- trigonal RbCoO6Br (P312): MACE-MPA-0 (machine-learned potential) modulus of rigidity (Hill average) 24.19 GPa, Hill-averaged Young's modulus 64.07 GPa, second-order elastic constant C11 137.8 GPa, second-order elastic constant C12 66.85 GPa, second-order elastic constant C13 24.56 GPa, second-order elastic constant C33 78.09 GPa
- rhombohedral Mg2ZrGeO6 (R3): PBEsol θD from elastic constants 679.8 K
- Tl2Ni3Se4 (Fmmm), +2.4% shear strain between [010] and [100]: HSE06 calculated electronic band gap 0.94 eV
- CrPt6In (P4/mmm): optB88-vdW net spin moment 0.30 μ_B/atom
- monoclinic CrCu5 (C2/m): PBEsol+SOC D(E) averaged from about 0.4 eV below to about 0.4 eV above EF 0.491 states/eV per atom, highest spin moment of any atom 3.123 Bohr magnetons, highest atom-resolved orbital moment mL in absolute value 0.015 Bohr magnetons
- orthorhombic SnPb2STe2 (Imm2): HSE06 mean atomic volume 31.2 Å^3/atom
- AgAu4Sn (F-43m): rMS-RPBEl mean atomic volume 19.4 Å^3/atom
- HgGaSbTe (R3m): SG4 enthalpy of formation -0.09 eV atom⁻¹
- Pd9InSn2 (P4/mmm): SevenNet-0 (machine-learned potential) mean atomic volume 16.6 Å^3/atom
- orthorhombic Mg2NbN3 (Cmce): DSH calculated Eg^dir 2.710 eV
- rhombohedral BiInTe3 (R3m): r2SCAN+D3(BJ) electron effective mass 0.19 m0
- cubic Cu6ZnO8 (Fm-3m), -1.5% [111] uniaxial strain: LDA calculated electronic band gap 0.00 eV
- tetragonal ordered LaRh2Ga0.5Al1.5 (P-4m2): HSE06 second-order elastic constant C33 177.8 GPa, second-order elastic constant C44 25.99 GPa, Hill-averaged Poisson ratio 0.368, longitudinal sound velocity vl (polycrystalline) 4.757 km/s, vt (polycrystal) 2.174 km/s, θD from elastic constants 274.7 K
- Ta3VCrN5 (R3m): PBEsol mean atomic volume 9.7 Å^3/atom
- tetragonal Rb3RhO4 (I4/mmm): HSE06 (remark: doubtful: it includes the strain energy of another functional's geometry) enthalpy of formation -1.02 eV atom⁻¹
- trigonal Hf2NbSe3Te3 (P3m1), under biaxial strain of +2% in the (0001) plane: r2SCAN+rVV10 (remark: doubtful) strain energy 7.504 meV/atom